First-principles data

| Compound | Space group | System | Method | Result | observed |
|---|---|---|---|---|---|
| Sr2CoTiO6 (strontium cobalt titanium oxide) | Fm-3m | - | r²SCAN+U | crystal density 5.60 g/cc; signed distance to the hull of all other phases (positive above) 39 meV/atom | - |
| KCo2O3 (potassium cobalt oxide) | P21 | - | r²SCAN+U+rVV10 | crystal density 4.10 g/cc | - |
| NaMnF4 | P21/c | - | r²SCAN+U+rVV10 | crystal density 3.38 g/cc; signed distance to the hull of all other phases (positive above) -25 meV/atom | - |
| Rb7Ca2Y7Se16 (rubidium calcium yttrium selenide) | R3m | - | r²SCAN+rVV10 | crystal density 4.46 g/cc; signed distance to the hull of all other phases (positive above) 30 meV/atom; cohesive energy per atom 4.67 eV per atom | - |
| Sc2Nb3Si4 | P21/c | - | PBE | crystal density 5.25 g/cc; signed distance to the hull of all other phases (positive above) -81 meV/atom; cohesive energy per atom 6.10 eV per atom; electronic density of states at the Fermi level N(E_F) 0.45 per eV per atom | - |
| SrZnBiSb | Pnma | - | r²SCAN | crystal density 6.87 g/cc; signed distance to the hull of all other phases (positive above) 14 meV/atom; cohesive energy per atom 2.66 eV per atom; electronic density of states at the Fermi level N(E_F) 0.083 per eV per atom | - |
| VOIBr6 | P-1 | - | r²SCAN+D4 | crystal density 4.01 g/cc; signed distance to the hull of all other phases (positive above) 49 meV/atom | - |
| TlCrTe2 (thallium chromium telluride) | P-3m1 | - | r²SCAN | crystal density 7.30 g/cc; signed distance to the hull of all other phases (positive above) -21 meV/atom; cohesive energy per atom 2.97 eV per atom; electronic density of states at the Fermi level N(E_F) 0.14 per eV per atom | - |
| B2 CoZr | Pm-3m | no spin | r²SCAN | crystal density 7.89 g/cc; cohesive energy per atom 5.33 eV per atom; electronic density of states at the Fermi level N(E_F) 1.16 per eV per atom | CoZr (Pm-3m): density 7.7 g/cm³ |
| TiTaNb3Os3 intermetallic | Pmma | - | r²SCAN | crystal density 13.96 g/cc; cohesive energy per atom 7.48 eV per atom; electronic density of states at the Fermi level N(E_F) 0.30 per eV per atom | - |
| Sr4Fe3SnO12 (strontium iron tin oxide) | R-3 | - | r²SCAN+U | crystal density 5.76 g/cc; signed distance to the hull of all other phases (positive above) 34 meV/atom; electronic density of states at the Fermi level N(E_F) 0.12 per eV per atom | - |
| LaPt2SnSi (lanthanum platinum tin silicide) | P4/nmm | - | r²SCAN | crystal density 11.05 g/cc; cohesive energy per atom 5.74 eV per atom; electronic density of states at the Fermi level N(E_F) 0.538 per eV per atom | - |
| ScAuGe | P63/mmc | - | PBE | crystal density 9.12 g/cc; signed distance to the hull of all other phases (positive above) 97 meV/atom; cohesive energy per atom 4.27 eV per atom; electronic density of states at the Fermi level N(E_F) 0.68 per eV per atom | - |
| Na2CrCl4 | P21/c | - | r²SCAN+U+rVV10 | crystal density 2.59 g/cc; signed distance to the hull of all other phases (positive above) 4 meV/atom | - |
| Cs3KBr4 (cesium potassium bromide) | I-43m | - | r²SCAN | crystal density 4.04 g/cc; signed distance to the hull of all other phases (positive above) 33 meV/atom; cohesive energy per atom 3.01 eV per atom | - |
| W3AsTe5 | C2/m | - | r²SCAN+rVV10 | crystal density 9.31 g/cc; signed distance to the hull of all other phases (positive above) 60 meV/atom; cohesive energy per atom 4.58 eV per atom; electronic density of states at the Fermi level N(E_F) 0.40 per eV per atom | - |